Simulation summary

According to PBE, rhombohedral SrCaNCl [R3m] (biaxial ε∥ = +2.4%, (0001) plane) has a volume per atom of 22.1 Å³/atom.

At the LDA level, orthorhombic In2GaP3 [Imm2] shows a volume per atom of 23.0 Å³/atom.